DFT results

Task: estimate the LDA result for the (110) surface of AuZnGe [F-43m] (10.7 Å film).
Answer: density of electronic states g(E) within roughly 0.2 eV on either side of the Fermi level 0.280 states/eV per atom

Task: estimate the BEEF-vdW result for the (110) surface of CuSn2 [Fm-3m] (11.3 Å film) (remark: doubtful).
Answer: density of electronic states g(E) within roughly 0.2 eV on either side of the Fermi level 0.519 states/eV per atom

Q: What does PBEsol give for the (001) surface of Au5Ag2 [C2/c] (3.7 Å film)?
A: The density of electronic states g(E) within roughly 0.2 eV on either side of the Fermi level is 0.355 states/eV per atom.

Q: What does PBEsol give for AlCaGa₂(001) [Pnma] (16.7 Å thick layer)?
A: The density of electronic states g(E) within roughly 0.2 eV on either side of the Fermi level is 0.292 states/eV per atom.